ZnB2ZrO6 (R-3, #148) was studied in PBE, where its V/N equals 10.3 Å3/atom.